First-principles data

| Crystal | Space group | System | Functional | Result | experimental value |
|---|---|---|---|---|---|
| full-Heusler MnCo2Sn | - | substitutional Sb on the Mn site, 1/8 substitution | DFT-PBEsol | density of states within about 0.4 eV of the Fermi level 0.423 states/eV per atom; spin polarisation near the Fermi level 37.02 %; net spin moment of the cell 38.06 μB; largest spin moment on one atom 3.277 μB | - |
| Sc3NiZn2 | C2/m | - | DFT-PBEsol | density of states within about 0.4 eV of the Fermi level 0.749 states/eV per atom | - |
| TiMoCN | P63mc | neutral Mo-on-Ti antisite, 32-atom cell | optB86b-vdW | density of states within about 0.4 eV of the Fermi level 0.638 states/eV per atom; spin polarisation near the Fermi level 1.32 %; net spin moment of the cell 3.401 μB; largest spin moment on one atom 0.444 μB | - |
| Mn3Ir | Pm-3m | - | DFT (r2SCAN) | density of states within about 0.4 eV of the Fermi level 0.850 states/eV per atom; spin polarisation near the Fermi level -24.30 %; largest spin moment on one atom 4.070 μB | ordered moment 2.6 μB (L12 (AuCu3 type), for Mn) |
| Ti8Al2CN5 | P-3m1 | - | hybrid DFT (HSE06) | density of states within about 0.4 eV of the Fermi level 0.231 states/eV per atom | - |
| Y2Pt3Cu | P63/mmc | substitutional Zr on the Y site, 1/12 substitution | r²SCAN+SOC | density of states within about 0.4 eV of the Fermi level 0.440 states/eV per atom | - |
| Ge10SiC | Cm | neutral Ge vacancy (site 8 of 10), 36-atom supercell | DFT (r2SCAN) | density of states within about 0.4 eV of the Fermi level 0.161 states/eV per atom | - |
| IrSn | P-3m1 | Cd substituting for Sn, 1 in 18 | DFT (r2SCAN) | density of states within about 0.4 eV of the Fermi level 0.402 states/eV per atom | - |